Calculated properties

DFT (r2SCAN) predicts that a (103)-oriented surface of W2Al [I4/mmm] has a surface energy per unit area of 2.6 J/m2.

DFT (r2SCAN) predicts that a (20-21)-oriented surface of Al4SiC4 [P63mc] (remark: may be polar) has a surface energy per unit area of 2.1 J/m2.

DFT (r2SCAN) predicts that a (20-21)-oriented surface of TiGa6 [P63/mmc] has a surface energy per unit area of 0.9 J/m2.

DFT (r2SCAN) predicts that a (101)-oriented surface of FeCo4Ga [C2/m] has a surface energy per unit area of 2.2 J/m2.

DFT (r2SCAN) predicts that a (10-10)-oriented surface of PrNiHg [P-62m] (spin-unpolarized) has a surface energy per unit area of 1.1 J/m2.

DFT (r2SCAN) gives a (0001)-oriented surface of TiCo6Ge6 [P6/mmm] a surface energy per unit area of 1.7 J/m2.

DFT (r2SCAN) gives the (111) surface of FeSi-type RuSi [P213] (remark: may be polar) a surface energy per unit area of 2.5 J/m2.

DFT (r2SCAN) gives the (0001) surface of Sr2ZnSn3 [P63/mmc] a surface energy per unit area of 0.8 J/m2.